{"compound": "Al5AsSb4", "space_group": "Imm2", "system": "at 1 GPa", "method": "PET-MAD-S 1.6 (machine-learned potential)", "mean κ_lat (T = 300 K) [W/mK]": 28.03, "Tr(κL)/3 at 300 K with zero isotopic mass variance [W/mK]": 28.50}
{"compound": "Mg-Pt-Zn-Ga compound Mg3Pt2ZnGa3", "space_group": "P-62m", "method": "DFT-PBEsol", "remark": "without LO-TO splitting", "ω_max(Γ) [1/cm]": 281}
{"compound": "yttrium molybdenum oxide Y3MoO6", "space_group": "R-3", "method": "CHGNet 0.3.0 (machine-learned potential)", "volume [Å3/atom]": 15}
{"compound": "K4Cu4SeS3", "space_group": "Imm2", "method": "DFT-PBEsol", "volume [Å3/atom]": 22}